First-principles data

According to GGA-PBE, hexagonal Co7Sn4 [P-6m2] has a density of states within about 0.4 eV of the Fermi energy of 1.318 states/eV per atom, a spin polarization P close to the Fermi level of -50.20 % and a maximum atom-resolved spin moment of 1.261 μ_B.
At the rev-vdW-DF2 level, trigonal Sn2Si6C5Ge3 [P3m1] shows a density of states within about 0.4 eV of the Fermi energy of 0.171 states/eV per atom.
According to LDA, trigonal Ti2Mo5CrN8 [P3m1] has a density of states within about 0.4 eV of the Fermi energy of 0.535 states/eV per atom.
At the PBE+D4 level, Mg5AgAuZn5 [Pm] (-1.5% biaxial strain in the (010) plane, other dimensions held) (remark: doubtful: the average over energy may be far from the value at the Fermi level itself, and can even change the other way) shows a density of states within about 0.4 eV of the Fermi energy of 0.319 states/eV per atom.
At the RPBE level, AlCo6Ge3Si3 [P-6m2] (at 3 GPa) (remark: doubtful: the average over energy may be far from the value at the Fermi level itself, and can even change the other way) shows a density of states within about 0.4 eV of the Fermi energy of 0.533 states/eV per atom.
At the GGA-PBEsol level, monoclinic ordered Ga1.5Al1.5N2P [Cm] (biaxially strained by -3.6% in the (001) plane, cell otherwise fixed) shows a density of states within about 0.4 eV of the Fermi energy of 0.040 states/eV per atom, an energy relative to the unstrained structure of 37.62 meV/atom and a mean in-plane stress (negative in compression) of -13.23 GPa.
At the GGA-PBE level, trigonal Ta2Si4CGe5 [P3m1] shows a density of states within about 0.4 eV of the Fermi energy of 0.561 states/eV per atom.
At the GGA-PBE level, Mn3PtNi8 [P4/mmm] (+3.6% biaxial strain in the (001) plane) shows a density of states within about 0.4 eV of the Fermi energy of 1.046 states/eV per atom, a spin polarization P close to the Fermi level of -7.91 %, a maximum atom-resolved spin moment of 3.463 μ_B, an energy relative to the unstrained structure of 19.21 meV/atom and a mean in-plane stress (negative in compression) of 6.643 GPa.
According to GGA-PBEsol, monoclinic Y5Al3N8 [C2/m] (lattice fixed to that of Sc5Al3N8) has a density of states within about 0.4 eV of the Fermi energy of 0.079 states/eV per atom.
According to GGA-PBE, cubic KOs2S6 [Fd-3m] has a density of states within about 0.4 eV of the Fermi energy of 0.924 states/eV per atom.
According to GGA-PBEsol, orthorhombic Hf2Ni3Si4 [Cmce] (+1% biaxial strain parallel to (001)) has a density of states within about 0.4 eV of the Fermi energy of 0.400 states/eV per atom, an energy relative to the unstrained structure of 2.856 meV/atom and a mean in-plane stress (negative in compression) of 3.377 GPa.
At the GGA-PBEsol level, CaPb9Co2 [P6/mmm] shows a density of states within about 0.4 eV of the Fermi energy of 0.729 states/eV per atom, a spin polarization P close to the Fermi level of -21.73 % and a maximum atom-resolved spin moment of 0.740 μ_B.
At the GGA-PBE level, monoclinic Ta3Nb4N7 [C2/m] shows a density of states within about 0.4 eV of the Fermi energy of 0.388 states/eV per atom.
According to SCAN, monoclinic PbSi5Ge4C2 [Cm] (+1% biaxial strain parallel to (001)) has a density of states within about 0.4 eV of the Fermi energy of 0.091 states/eV per atom.
According to GGA-PBEsol, tetragonal RuCoPd2Si8 [P4mm] (biaxially strained by +3% in the (001) plane, cell otherwise fixed) has a density of states within about 0.4 eV of the Fermi energy of 0.320 states/eV per atom, an energy relative to the unstrained structure of 25.11 meV/atom and a mean in-plane stress (negative in compression) of 8.427 GPa.
According to LDA, monoclinic CoZn2O3 [Cm] has a density of states within about 0.4 eV of the Fermi energy of 0.439 states/eV per atom and a maximum atom-resolved spin moment of 2.315 μ_B.
At the LDA level, HfZr5N6 [C2/m] shows a density of states within about 0.4 eV of the Fermi energy of 0.330 states/eV per atom.
At the SCAN level, orthorhombic WTaSi4 [Cmme] shows a density of states within about 0.4 eV of the Fermi energy of 0.225 states/eV per atom.
At the SCAN level, hexagonal Mn2AuNiSb2 [P-62m] shows a density of states within about 0.4 eV of the Fermi energy of 0.392 states/eV per atom, a spin polarization P close to the Fermi level of 7.75 % and a maximum atom-resolved spin moment of 4.195 μ_B.
At the GGA-PBE level, monoclinic ZrNb7N8 [P2/m] shows a density of states within about 0.4 eV of the Fermi energy of 0.412 states/eV per atom.
At the GGA-PBE level, cubic HgFeAl4S8 [F-43m] shows a density of states within about 0.4 eV of the Fermi energy of 0.196 states/eV per atom, a spin polarization P close to the Fermi level of -99.06 % and a maximum atom-resolved spin moment of 3.160 μ_B.
At the WC level, monoclinic ordered NbAs0.5P0.5 [Cm] shows a density of states within about 0.4 eV of the Fermi energy of 0.287 states/eV per atom.
At the PBE+D3(BJ) level, orthorhombic NbWMo2S8 [Imm2] (biaxially strained by +1% in the (010) plane, cell otherwise fixed) shows a density of states within about 0.4 eV of the Fermi energy of 0.227 states/eV per atom, an energy relative to the unstrained structure of 2.999 meV/atom and a mean in-plane stress (negative in compression) of 2.663 GPa.
At the GGA-PBEsol level, rhombohedral Mo2Si5C7 [R3m] shows a density of states within about 0.4 eV of the Fermi energy of 0.268 states/eV per atom.
At the GGA-PBEsol level, orthorhombic HfTa3Se5O3 [Pmm2] shows a density of states within about 0.4 eV of the Fermi energy of 0.290 states/eV per atom.
According to GGA-PBEsol, monoclinic ordered W0.75Mo0.25 [C2/m] (Immm ordered phase) has a density of states within about 0.4 eV of the Fermi energy of 0.520 states/eV per atom and an E − E(P2/m ordering) of -2.133 meV/atom.
According to LDA, trigonal MoVS4 [P-3m1] (+1% uniaxial strain parallel to [1-100]) has a density of states within about 0.4 eV of the Fermi energy of 0.356 states/eV per atom, a spin polarization P close to the Fermi level of -9.26 % and a maximum atom-resolved spin moment of 0.393 μ_B.
According to PBE+D3(BJ), hexagonal SbVS4 [P-6m2] (without spin polarization) (remark: doubtful) has a density of states within about 0.4 eV of the Fermi energy of 0.609 states/eV per atom.
According to WC+SOC, rock-salt TiC [Fm-3m] has a density of states within about 0.4 eV of the Fermi energy of 0.161 states/eV per atom.
According to LDA, orthorhombic OsRu3B8 [Amm2] has a density of states within about 0.4 eV of the Fermi energy of 0.235 states/eV per atom.
At the GGA-PBE level, orthorhombic TiV2NbO8 [Pmmm] shows a density of states within about 0.4 eV of the Fermi energy of 0.458 states/eV per atom, a spin polarization P close to the Fermi level of 82.28 % and a maximum atom-resolved spin moment of 1.221 μ_B.
According to r²SCAN, EuBi3 [P4/mmm] (on the lattice of EuSn3) has a density of states within about 0.4 eV of the Fermi energy of 0.721 states/eV per atom and a maximum atom-resolved spin moment of 6.844 μ_B.